Relaxed structures from a DFT study of Hf(NEtMe)4 adsorbed on α-cristobalite SiO2(101) with 4.9 F per nm²

They can include metastable forms and reference structures, such as a clean host or a free molecule. Learned potentials proposed many of the starting structures, and made any amorphous part.

A slab (C12F8H40HfN4O56Si32), relaxed in r2SCAN+rVV10 with the first 40 atoms held:
153
Lattice="12.8567 0 0 -2.0524 12.6918 0 0 0 32" pbc="T T F"
H 7.08 2.814 5
H 3.353 5.987 5
H -0.375 9.16 5
H 8.755 12.333 5
H 1.73 0.184 5.474
H 10.859 3.357 5.474
H 7.132 6.53 5.474
H 3.405 9.703 5.474
O 5.86 1.102 6.332
O 2.133 4.275 6.332
O 11.262 7.448 6.332
O 7.535 10.621 6.332
Si 6.589 2.542 6.355
Si 2.862 5.715 6.355
Si -0.866 8.888 6.355
Si 8.264 12.061 6.355
Si 2.254 0.294 6.843
O 9.267 0.518 6.773
Si 11.383 3.467 6.843
O 5.539 3.691 6.773
Si 7.656 6.64 6.843
O 1.812 6.864 6.773
Si 3.929 9.813 6.843
O 10.941 10.037 6.773
O 0 2.816 6.898
O 9.129 5.989 6.898
O 5.402 9.162 6.898
O 1.675 12.335 6.898
Si 5.232 0.017 7.345
O 2.383 1.84 7.29
Si 1.505 3.19 7.345
O 11.512 5.013 7.29
Si 10.634 6.363 7.345
O 7.785 8.186 7.29
Si 6.907 9.536 7.345
O 4.058 11.358 7.29
O 7.806 2.577 7.414
O 4.078 5.75 7.414
O 0.351 8.923 7.414
O 9.48 12.096 7.414
Si 9.099 1.718 7.834
Si 1.65 8.064 7.843
Si 10.777 11.238 7.841
O 10.407 2.668 7.868
Si 5.377 4.886 7.853
O 6.678 5.85 7.863
O 2.953 9.021 7.867
O -0.775 12.19 7.869
O 5.191 0.66 8.832
O 1.572 3.794 8.843
O 10.697 7.04 8.811
O 6.96 10.166 8.833
O 8.853 1.107 9.305
O 5.223 4.282 9.342
O 1.464 7.46 9.329
O 10.562 10.634 9.322
O 9.511 5.164 10.128
Si 10.186 6.626 10.279
O 5.714 8.408 10.299
Si 6.464 9.836 10.33
Si 4.785 0.4 10.383
O 0.441 1.989 10.351
Si 1.184 3.434 10.373
O 2.067 11.61 10.438
O 11.07 0.563 10.598
Si 9.597 1.208 10.731
O -0.121 10.12 10.733
Si 5.873 4.42 10.82
O 3.583 6.929 10.848
Si 2.105 7.581 10.806
O 9.093 7.688 10.803
Si -1.621 10.711 10.786
O 5.423 10.955 10.821
O 7.367 3.792 10.852
O 0.084 4.536 10.851
O 3.752 1.479 10.966
O 6.151 0.454 11.245
Si 12.515 0.901 11.221
O 9.756 2.751 11.184
Si 8.902 4.11 11.183
O 6.01 5.984 11.222
O 11.414 6.627 11.319
Si 5.091 7.295 11.276
O 2.242 9.125 11.259
O 7.718 9.838 11.349
Si 1.352 10.464 11.293
O -1.536 12.236 11.317
O 2.416 3.465 11.377
O 8.733 0.391 11.812
Si -0.141 5.813 11.795
O 1.141 6.787 11.824
Si 8.985 8.955 11.796
O 10.334 9.83 11.792
Si 5.304 12.246 11.778
O 4.971 3.679 11.903
Si 3.705 2.678 12.145
F 9.081 4.778 12.604
F 12.272 1.46 12.678
F 5.096 7.849 12.753
F 1.206 10.938 12.791
H 2.069 0.666 13.205
F 4.592 1.546 13.214
F 5.027 11.765 13.247
F -0.392 5.337 13.275
F 8.756 8.451 13.264
H 1.984 4.998 13.388
H 3.727 5.232 13.492
H 1.014 2.94 13.551
N 3.089 3.233 13.815
H 7.247 4.705 13.775
C 2.883 4.692 13.918
H 8.767 2.752 13.988
C 1.868 1.07 14.201
C 1.808 2.587 14.216
H 5.586 5.071 14.213
H 2.465 12.118 14.296
H 0.911 0.668 14.529
H 7.974 1.273 14.56
C 6.546 4.735 14.611
H 2.636 0.665 14.865
C 8.519 2.166 14.873
H 2.773 4.965 14.97
H 1.56 2.948 15.217
H 9.457 1.851 15.336
Hf 4.682 2.449 15.281
N 6.417 3.447 15.267
H 6.893 5.508 15.31
H 3.637 11.328 15.329
C 2.763 11.985 15.331
C 7.671 2.975 15.848
N 5.097 0.575 15.947
H 1.951 11.456 15.858
H 8.241 3.838 16.217
H 4.62 5.722 16.315
H 7.447 2.357 16.722
H 7.615 0.121 16.919
N 3.676 3.147 16.937
H 2.644 1.296 16.969
C 5.508 0.433 17.341
C 4.762 5.367 17.338
H 4.682 11.324 17.261
H 5.76 4.932 17.405
C 2.683 2.247 17.506
H 1.672 2.683 17.494
C 4.772 12.376 17.533
C 3.701 4.362 17.735
H 2.709 4.847 17.696
H 5.594 1.433 17.783
H 2.666 12.607 17.911
H 4.714 6.235 17.997
H 2.916 2.015 18.556
H 5.081 12.42 18.579
H 3.847 4.091 18.794

A slab (C12F8H40HfN4O56Si32), relaxed in r2SCAN+rVV10 with the first 40 atoms held:
153
Lattice="12.8567 0 0 -2.0524 12.6918 0 0 0 32" pbc="T T F"
H 7.08 2.814 5
H 3.353 5.987 5
H -0.375 9.16 5
H 8.755 12.333 5
H 1.73 0.184 5.474
H 10.859 3.357 5.474
H 7.132 6.53 5.474
H 3.405 9.703 5.474
O 5.86 1.102 6.332
O 2.133 4.275 6.332
O 11.262 7.448 6.332
O 7.535 10.621 6.332
Si 6.589 2.542 6.355
Si 2.862 5.715 6.355
Si -0.866 8.888 6.355
Si 8.264 12.061 6.355
Si 2.254 0.294 6.843
O 9.267 0.518 6.773
Si 11.383 3.467 6.843
O 5.539 3.691 6.773
Si 7.656 6.64 6.843
O 1.812 6.864 6.773
Si 3.929 9.813 6.843
O 10.941 10.037 6.773
O 0 2.816 6.898
O 9.129 5.989 6.898
O 5.402 9.162 6.898
O 1.675 12.335 6.898
Si 5.232 0.017 7.345
O 2.383 1.84 7.29
Si 1.505 3.19 7.345
O 11.512 5.013 7.29
Si 10.634 6.363 7.345
O 7.785 8.186 7.29
Si 6.907 9.536 7.345
O 4.058 11.358 7.29
O 7.806 2.577 7.414
O 4.078 5.75 7.414
O 0.351 8.923 7.414
O 9.48 12.096 7.414
Si 5.377 4.893 7.839
Si 1.649 8.065 7.842
Si 10.775 11.238 7.841
Si 9.101 1.713 7.852
O 10.407 2.671 7.866
O 6.681 5.846 7.866
O 2.952 9.019 7.867
O -0.775 12.19 7.867
O 5.279 0.623 8.844
O 1.546 3.829 8.83
O 10.696 7.007 8.825
O 6.912 10.186 8.822
O 8.898 1.124 9.341
O 5.18 4.294 9.325
O 1.446 7.463 9.326
O 10.551 10.644 9.323
O 9.451 5.21 10.228
O 0.367 2.032 10.298
Si 1.04 3.5 10.323
Si 10.148 6.667 10.3
O 5.613 8.531 10.342
Si 6.369 9.974 10.335
Si 4.809 0.318 10.36
O 1.94 11.607 10.353
O 9.065 7.774 10.738
O 11.044 0.622 10.802
Si 9.545 1.231 10.819
O 3.78 1.499 10.797
Si 5.826 4.481 10.793
O -0.04 4.606 10.786
Si 2.075 7.59 10.809
O -0.186 10.087 10.79
Si -1.663 10.739 10.8
O 5.398 11.158 10.782
O 7.292 3.809 10.854
O 3.552 6.946 10.858
O 5.977 6.043 11.172
Si 12.54 0.95 11.274
O 9.671 2.791 11.254
Si 8.814 4.144 11.252
Si 5.053 7.359 11.277
O 2.204 9.138 11.259
O 7.662 9.911 11.314
Si 1.298 10.467 11.277
O -1.518 12.277 11.283
O 6.001 0.306 11.42
O 2.273 3.565 11.361
O 11.357 6.694 11.369
Si 3.586 2.743 11.794
O 4.864 3.721 11.84
Si -0.198 5.851 11.8
O 1.109 6.788 11.819
Si 8.912 9.017 11.755
O 10.255 9.908 11.81
O 8.676 0.437 11.899
Si 5.266 12.235 12.098
F 12.547 1.557 12.731
F 8.863 4.793 12.689
F 5.068 7.846 12.775
F 1.225 10.985 12.768
H 6.785 2.158 12.89
F 5.665 10.888 13.109
F 8.669 8.451 13.202
F 3.37 2.219 13.264
F -0.409 5.314 13.259
H 8.166 11.076 13.481
H 4.734 0.255 13.567
H 9.414 12.298 13.733
N 6.866 0.248 13.806
C 6.933 1.735 13.888
H 9.093 1.973 13.891
H 3.366 11.393 14.022
C 8.814 11.53 14.237
C 3.453 12.473 14.174
H 6.084 2.085 14.482
C 8.227 2.247 14.494
H 8.197 3.334 14.574
H 9.495 10.747 14.592
H 4.079 9.485 14.903
H 4.881 7.966 15.198
Hf 6.069 11.633 15.247
H 3.233 12.689 15.223
N 8.01 12.114 15.298
H 8.383 1.844 15.496
H 7.198 7.927 15.546
C 4.729 8.966 15.623
H 11.394 0.992 15.677
N 6.006 9.662 15.707
C 10.831 0.227 16.234
C 7.078 8.813 16.185
H 8.023 9.358 16.181
H 6.359 1.382 16.406
H 10.495 11.599 16.492
H 3.07 8.286 16.844
H 10.126 0.754 16.881
C 3.994 8.857 16.958
N 5.441 12.436 17.021
C 9.741 12.107 17.095
H 6.906 8.458 17.212
C 6.683 0.911 17.334
H 3.743 9.848 17.341
H 8.314 2.293 17.731
H 4.609 8.352 17.705
H 9.196 11.353 17.668
H 12.318 0.068 17.797
H 5.765 0.59 17.855
H 6.282 10.769 17.997
C 7.378 1.969 18.191
C 5.817 11.725 18.239
H 6.732 2.843 18.299
H 6.531 12.297 18.845
H 4.938 11.519 18.868
H 7.602 1.599 19.191

A slab (C12F8H40HfN4O56Si32), relaxed in r2SCAN+rVV10 with the first 40 atoms held:
153
Lattice="12.8567 0 0 -2.0524 12.6918 0 0 0 32" pbc="T T F"
H 7.08 2.814 5
H 3.353 5.987 5
H -0.375 9.16 5
H 8.755 12.333 5
H 1.73 0.184 5.474
H 10.859 3.357 5.474
H 7.132 6.53 5.474
H 3.405 9.703 5.474
O 5.86 1.102 6.332
O 2.133 4.275 6.332
O 11.262 7.448 6.332
O 7.535 10.621 6.332
Si 6.589 2.542 6.355
Si 2.862 5.715 6.355
Si -0.866 8.888 6.355
Si 8.264 12.061 6.355
Si 2.254 0.294 6.843
O 9.267 0.518 6.773
Si 11.383 3.467 6.843
O 5.539 3.691 6.773
Si 7.656 6.64 6.843
O 1.812 6.864 6.773
Si 3.929 9.813 6.843
O 10.941 10.037 6.773
O 0 2.816 6.898
O 9.129 5.989 6.898
O 5.402 9.162 6.898
O 1.675 12.335 6.898
Si 5.232 0.017 7.345
O 2.383 1.84 7.29
Si 1.505 3.19 7.345
O 11.512 5.013 7.29
Si 10.634 6.363 7.345
O 7.785 8.186 7.29
Si 6.907 9.536 7.345
O 4.058 11.358 7.29
O 7.806 2.577 7.414
O 4.078 5.75 7.414
O 0.351 8.923 7.414
O 9.48 12.096 7.414
Si 9.105 1.718 7.847
Si 5.377 4.892 7.843
Si 1.649 8.065 7.846
Si 10.779 11.237 7.845
O 10.407 2.675 7.865
O 6.679 5.848 7.865
O 2.953 9.02 7.866
O -0.774 12.192 7.865
O 5.252 0.643 8.835
O 1.54 3.836 8.825
O 10.66 6.987 8.836
O 6.924 10.17 8.832
O 8.917 1.125 9.335
O 5.187 4.285 9.324
O 1.448 7.473 9.332
O 10.578 10.642 9.33
O 0.211 2.104 10.24
Si 4.691 0.373 10.323
Si 0.951 3.542 10.297
O 9.321 5.293 10.309
Si 10.088 6.717 10.321
O 5.602 8.47 10.307
Si 6.36 9.899 10.319
O 1.901 11.627 10.329
O 3.642 1.531 10.727
O -0.097 4.696 10.708
O 9.06 7.89 10.727
O 5.327 11.064 10.737
Si 9.508 1.289 10.834
Si 5.767 4.453 10.824
Si 2.041 7.621 10.83
Si -1.681 10.804 10.824
O 10.979 0.633 10.936
O 7.232 3.787 10.948
O 3.511 6.962 10.915
O -0.213 10.138 10.912
O 9.648 2.847 11.235
O 5.922 6.013 11.213
O -1.526 12.362 11.222
Si 12.503 1.012 11.285
Si 8.75 4.176 11.32
Si 5.026 7.343 11.303
O 2.183 9.173 11.254
Si 1.297 10.512 11.323
O 5.903 0.423 11.384
O 2.141 3.564 11.383
O 11.294 6.737 11.393
O 7.573 9.92 11.379
O 8.508 0.524 11.833
Si 3.462 2.738 11.785
O 4.742 3.708 11.815
Si -0.251 5.89 11.786
O 1.046 6.839 11.825
Si 8.887 9.09 11.795
O 10.181 10.044 11.834
Si 5.157 12.271 11.8
F -0.215 1.639 12.72
F 8.84 4.752 12.781
F 5.102 7.897 12.772
F 1.344 11.083 12.788
F 3.259 2.152 13.226
F -0.445 5.285 13.218
F 8.685 8.492 13.229
F 4.931 11.68 13.233
H 7.902 11.463 13.493
H 5.771 2.119 13.713
H 10.433 1.107 13.755
H 7.512 2.284 13.914
H 6.488 4.528 13.867
C 6.552 2.427 14.426
H 4.292 9.507 14.454
C 7.804 11.36 14.587
C 10.444 0.956 14.849
C 6.369 3.907 14.756
H 2.57 9.29 14.811
H 7.055 10.59 14.785
H 8.775 10.998 14.96
H 11.466 0.616 15.086
H 10.918 3.031 15.177
H 5.376 4.105 15.163
N 7.429 12.62 15.193
H 9.199 2.681 15.31
C 3.555 9.455 15.255
H 3.218 11.564 15.416
C 10.198 2.291 15.53
H 7.111 4.229 15.49
N 6.529 1.559 15.584
H 4.418 1.329 15.668
H 3.788 8.588 15.875
C 3.56 10.749 16.062
C 5.272 1.577 16.315
Hf 7.831 0.221 16.374
H 10.293 2.207 16.614
N 4.859 11.11 16.607
H 5.065 2.542 16.794
H 2.821 10.662 16.879
H 5.291 0.828 17.119
H 5.609 9.189 17.141
C 5.355 10.161 17.584
H 6.264 10.542 18.06
H 8.085 12.314 18.141
N 8.455 0.873 18.207
H 7.112 2.451 18.362
H 4.622 9.979 18.385
C 9.63 0.302 18.833
C 7.852 1.939 18.987
H 10.356 1.082 19.111
H 8.616 2.694 19.238
H 7.352 12.42 19.743
H 6.4 0.733 20.047
C 7.175 1.469 20.273
H 6.714 2.309 20.797
H 7.889 1.006 20.956

The free adsorbate (C12H32HfN4), relaxed in r2SCAN+rVV10:
49
C12H32HfN4
Hf -0.361 0.16 -0.085
C 3.463 0.055 -1.703
C 2.599 0.649 -0.593
N 1.249 1.006 -0.998
C 1.208 2.036 -2.017
H 2.977 -0.814 -2.15
H 3.656 0.781 -2.494
H 4.429 -0.26 -1.303
H 3.112 1.532 -0.177
H 2.531 -0.078 0.227
H 0.177 2.35 -2.196
H 1.781 2.925 -1.71
H 1.613 1.703 -2.98
C 1.048 -2.532 2.536
C -0.17 -2.45 1.62
N 0.086 -1.774 0.358
C 0.832 -2.586 -0.584
H 1.394 -1.526 2.785
H 1.871 -3.069 2.064
H 0.802 -3.051 3.465
H -0.552 -3.464 1.423
H -0.968 -1.916 2.147
H 1.825 -2.871 -0.212
H 0.988 -2.038 -1.519
H 0.293 -3.512 -0.836
C 1.232 2.372 2.171
C -0.188 2.03 2.574
N -0.809 1.072 1.687
C -2.144 0.722 2.143
H 1.264 2.795 1.164
H 1.862 1.479 2.177
H 1.664 3.095 2.864
H -0.188 1.632 3.602
H -0.793 2.953 2.615
H -2.626 0.019 1.452
H -2.8 1.603 2.213
H -2.125 0.245 3.135
C -2.178 -1.876 -2.312
C -2.769 -0.487 -2.171
N -1.977 0.375 -1.322
C -2.529 1.718 -1.278
H -2.806 -2.499 -2.95
H -2.082 -2.362 -1.339
H -1.183 -1.828 -2.763
H -3.799 -0.563 -1.779
H -2.866 -0.031 -3.17
H -2.527 2.194 -2.27
H -1.948 2.362 -0.605
H -3.567 1.726 -0.911
